Computed values

formula & space group & system & functional & remark & result \\
\hline
HfZrO4 & Pc, No. 7 & missing oxygen atom paired with a silicon atom occupying a hafnium lattice site (v(O)–Si(Hf)), polar orthorhombic phase, Hf and Zr in alternate (001) planes, charge +1, spin 1/2, on the O site with 2 Hf and 2 Zr at a mean 2.19 Å, about C1 symmetry, nucleus: Zr with 6 O at 2.06 to 2.27 Å, 3.4 Å from the atom with the most spin & PBEsol on HSE06 geometries & hardly checked against measurements for such a metal; this charge is never the stable one; the orbital term is left out, and may be large; the isotropic part lacks core polarization & axial hyperfine parameter b of ⁹¹Zr (defined by A∥ = a + 2b) -8.98 MHz \\
gas-phase ligand exchange Ni(acac)2 + AlH(CH3)2 → NiH(acac) + Al(acac)(CH3)2 & - & acac: acetylacetonate & ωB97M-V//ωB97X-D3(BJ) & - & Eckart tunneling correction factor for the highest transition state at 100 °C 1; Eckart tunneling correction factor for the highest transition state at 200 °C 1; Eckart tunneling correction factor for the highest transition state at 300 °C 1; Eckart tunneling correction factor for the highest transition state at 400 °C 1 \\
4H-SiC & P63mc, No. 186 & silicon antisite on the carbon site paired with a boron atom occupying a carbon lattice site (Si(C)–B(C)), 4H polytype, charge 0, spin 1/2, on the quasi-cubic site of C and the quasi-cubic site of C, about C1 symmetry, nucleus: Si with 2 C at 1.85 Å, 1 B at 1.92 Å and 1 Si at 2.19 Å, 1.92 Å from the atom with the most spin & PBEsol on HSE06 geometries & the isotropic part lacks core polarization & ²⁹Si isotropic hf coupling (Axx + Ayy + Azz)/3 -8.01 MHz; anisotropic HF interaction constant b for ²⁹Si (defined by A∥ = a + 2b) -18.7 MHz \\
the reaction CH3CH2OH* → CH2CH2OH* + H* on Mo(110) precovered with 8.9 Cl per nm² & - & 1.12 nm² cell & rev-vdW-DF2 & this method missed its lab check on clean surfaces' barriers; the layer rearranges into a higher form than its reference, and a lower one may exist & activation energy (Ea) relative to the adsorbed reactant state 1.75 eV; transition-state energy relative to the separately adsorbed products 0.75 eV; ETS relative to the gas-phase reactant 1.49 eV \\
adsorbate-free Si(100) with tilted dimers in a p(2×2) arrangement & - & band of the C-H stretch of CH3 bonded to N (mixed with the antisymmetric C-H stretch of CH3 bonded to N; the higher in wavenumber of 2 such; one mode per cell) at the reacting site after the step HfCp(NMe2)3 → Hf(C5H5)(NMe2)2* + NMe2*, 1.2 nm² cell & rev-vdW-DF2 & not checked against measurements; the product may have lower forms & IIR per cell (E ⊥ surface) 25 km/mol \\
SiMe3(NMe2) adsorbed on hydroxylated monoclinic ZrO2(-111), with 2.3 terminal OH, 2.3 bridging OH and 2.3 H2O per nm² & - & coverage 0.75 per nm², intact & ωB97M-V//r2SCAN+rVV10 & not checked against measurements & adsorption energy E_ads (negative = exothermic) -0.84 eV \\
dangling bond on an As atom back-bonded to one As, one Ga and one In, near the interface between Al2O3 and In0.5Ga0.5As(001) terminated by As & - & 1.4 Å into the In0.5Ga0.5As from interface 2, the lower As-terminated (001) face of In0.5Ga0.5As against Al2O3, total charge 0, reaction: among the atoms of As-H + HCl, a step that breaks As-H, As-H and Ga-As and forms As-As and H-H & r2SCAN + harmonic transition-state theory & one path at one site in one model; a more direct path may be much lower; only H's modes are counted, with one too many at the saddle; no tunnelling; not checked against measurements & forward H/D kinetic isotope effect at 125 °C 2.0; forward H/D kinetic isotope effect at 400 °C 1.4; KIE (kH/kD) of the reverse reaction at 125 °C 2.1; KIE (kH/kD) of the reverse reaction at 400 °C 1.7 \\
a-In-Zn-O (cation ratio In:Zn = 1:5) & - & O atom (bonded to 1 In and 3 Zn; 3.36 Å from the defect) at an O vacancy (charge 0; the missing O was bonded to 2 In and 2 Zn; nearest metals In at 1.5 Å, Zn at 2.0 Å, In at 2.5 Å, Zn at 2.5 Å and Zn at 3.3 Å) & r2SCAN meta-GGA & not checked against measurements; a learned potential made the glass; includes a lasting rearrangement of the glass; with the core hole its sign may differ & initial-state O 1s core-level binding energy shift relative to the O average in the defect-free film 0.02 eV; initial-state O 1s core-level binding energy shift relative to the same atom in the defect-free structure 0.06 eV \\
hydroxylated monoclinic HfO2 (-111) facet with 2.3 terminal OH and 2.3 μ-OH groups per nm² & - & Mo atom (bonded to 4 N, and to 2 O of the surface) of intact adsorbed Mo(NtBu)2(NMe2)2, coverage 0.57 per nm² & HSE06 ΔSCF on r2SCAN+rVV10 geometries & its lab check passed, but had no case like this; its calibration, in a metal, may not carry over; less sure for a transition metal in a compound & Mo 3d5/2 BE (vs. E_vac of the adsorbate-free surface, one-point calibration to experiment) 235.92 eV \\
vacancy-compensated antipolar Pbca-HfO2 (3.12 cation% La, 3.12 cation% Y, 1.56% of O sites vacant) & - & stress-free, one quasi-random Hf30LaYO63 cell & DFT-LDA & not checked against measurements & calculated VBM–CBM gap (counting any defect levels) 3.63 eV \\
β-Si3N4(0001) with 6.0 NH2 and 6.0 NH per nm² & - & reaction N-H* + SiMe(OMe)3 → N-SiMe(OMe)2* + MeOH (first ligand exchange), 1.50 nm² cell & HSE06-D3(BJ)//r2SCAN+rVV10 & - & slab LUMO energy relative to vacuum after the reaction step (any gaseous product removed) -0.69 eV \\
reaction Hf(N(CH3)2)2(NH2)(Cp)* → Hf(N(CH3)2)(NH2)(Cp)* + N(CH3)2* on Hf/N-terminated HfN(100) & - & - & harmonic transition-state theory on rev-vdW-DF2 & this method missed its lab check on barriers & log10 k_fwd (s⁻¹) at 200 °C 8.2; log10 k_fwd (s⁻¹) at 300 °C 9.2; log10 k_fwd (s⁻¹) at 400 °C 9.8; log10 of the reverse reaction rate per site in s⁻¹ at unit coverages and 300 °C 3.8 \\
amorphous SiO2 slab bearing 4.1 OH per square nanometer of surface & - & band of the symmetric N-C stretch of CH3 bonded to N (2 modes per cell) at the reacting site before the step O-H* + O-Hf(C5H5)(NMe2)2* → (O)2Hf(C5H5)(NMe2)* + HNMe2 (earlier: HfCp(NMe2)3 binds at O-H and loses NMe2 as HNMe2), 1.5 nm² cell & GGA-PBEsol & such values missed their lab check in r2SCAN+rVV10; one small patch, and a learned potential made the glass & intensity-weighted ⟨ν̃_harm⟩ 941 cm⁻¹ \\
a-Ga-Zn-O (cation ratio Ga:Zn = 1:1) & - & Zn atom (bonded to 5 O at 1.92 to 2.32 Å), defect-free, quenched sample 4 & r2SCAN meta-GGA & such values missed their lab check; a learned potential made the glass; the sign means little, as η is near 1 & ⁶⁷Zn quadrupolar coupling constant C_Q -19.0 MHz; electric field gradient asymmetry parameter 0.99 \\
WH4(O)···SiH3Cl product complex formed by gas-phase ligand exchange between WH3(O)Cl and SiH4 & - & singlet & ωB97X-V & - & additional inter-reactant W–Si bond distance 2.78 angstrom; bond order (Mayer) of the additional W···Si bonding interaction between the reactants 0.41; additional inter-reactant W–H bond distance 1.83 angstrom; bond order (Mayer) of the additional W···H bonding interaction between the reactants 0.40; q_Hirshfeld (first reactant fragment) -0.16 e \\
hydroxylated anatase TiO2(001) at a terminal OH coverage of 4.7 nm⁻² & - & S atom (in SH; bonded to H, and to Ti of the surface; accepting an H bond from O) of the adsorbed product of the step OH* + H2S → SH* + H2O, coverage 0.78 per nm² & PBEsol ΔSCF on r2SCAN+rVV10 geometries & not checked against measurements; the real surface's full reconstruction is left out; the product may have lower forms & S 2p3/2 chemical shift referenced to the sulfur atom bonded to 2 H in the free H2S molecule -2.75 eV \\
B1 MgO & - & missing oxygen atom paired with a titanium atom occupying a magnesium lattice site (v(O)–Ti(Mg)), charge -1, spin 3/2, about C4v symmetry, nucleus: O with 5 Mg at 2.01 to 2.12 Å and 1 Ti at 2.24 Å, 2.24 Å from the atom with the most spin, mean of 4 alike & HSE06 hybrid DFT & - & Fermi contact hyperfine coupling a_iso of ¹⁷O -1.59 MHz; ¹⁷O dipolar hyperfine coupling T (A∥ = a_iso + 2T) 1.30 MHz; ¹⁷O nuclear quadrupole coupling e²Qq/h 0.26 MHz; asymmetry parameter η 0.47; net spin within the atom's Voronoi cell 0.067 electrons; local p-channel spin population (PAW-sphere projection) 0.019 electrons \\
zinc blende InP & - & phosphorus antisite on the indium site paired with a phosphorus antisite on the indium site (P(In)–P(In)), charge +1, spin 1/2, about C1 symmetry, nucleus: P with 3 In at 2.55 to 2.56 Å and 1 P at 2.63 Å, with the most spin & r2SCAN on HSE06 geometries & this charge is never the stable one & net spin within the atom's Voronoi cell 0.324 electrons \\
NH2 adsorbed on Ru(0001) precovered with 2.9 PF3 per nm² & - & 1.02 nm² cell & r2SCAN+rVV10//rev-vdW-DF2 & the same calculation in rev-vdW-DF2 missed its lab check on clean surfaces & formation energy with NH3(g) and H2(g) as reference states -0.87 eV; ΔΔE_ads vs. clean surface (positive = weaker binding) -0.06 eV \\
reaction Rh(CH2CHCH2)(CO)2* → Rh(CO)2* + CH2CHCH2* on Si-terminated MnP-type RhSi(011) (axes b < a < c) precovered with 7.6 Cl per nm² & - & 1.58 nm² cell & harmonic transition-state theory on optB88-vdW//rev-vdW-DF2 & the same calculation in rev-vdW-DF2 missed its lab check on clean surfaces' barriers; the layer rearranges into a higher form than its reference, and a lower one may exist; the barrier may be too high, as the path starts above the reactants' lowest state; may be too fast, as any rise to the separated fragments isn't counted & log10 k_fwd (s⁻¹) at 200 °C 7.5; log10 k_fwd (s⁻¹) at 300 °C 8.7; log10 k_fwd (s⁻¹) at 400 °C 9.5 \\
reaction Rh(acac)(cod)* → Rh(acac)* + cod* on Rh(111) precovered with 15.9 Zn per nm² & - & 1.57 nm² cell, acac: acetylacetonate, cod: 1,5-cyclooctadiene & rev-vdW-DF2 & this method missed its lab check on clean surfaces' barriers; only an estimate, as no saddle converged & activation energy (Ea) relative to the adsorbed reactant state 1.51 eV; ETS relative to the gas-phase reactant 0.68 eV \\
GeSi3 & P-4m2 & W on Si's site, an ordered alloy, on the 1c site with 4 Si neighbours at a mean 2.36 Å & DD-RSH-CAM & spin-orbit coupling matters here, and is left out; less sure for a partly filled d or f shell; a charge may not be stable; this method missed its lab check & (0/1−) thermodynamic transition level below the conduction band edge 0.03 eV \\
NbAl3 & I4/mmm, No. 139 & one P atom captured by the Nb monovacancy, P next to 8 Al & r2SCAN meta-GGA & - & closest P-Al contact 2.40 angstrom; d(P–V_Nb) with the vacancy at the nearest ideal Nb site 0.90 angstrom \\
diffusion of the interstitial B along the Σ3 (112)[1-10] symmetric tilt grain boundary in CsCl-type NiAl & - & - & RPBE & not checked against measurements & energy barrier to migration along [1-10] 1.30 eV; energy barrier to migration along [11-1] 1.59 eV; lowest-direction migration energy relative to bulk 1.13 eV; migration barrier in the easiest direction minus the bulk's, plus the segregation energy -0.48 eV \\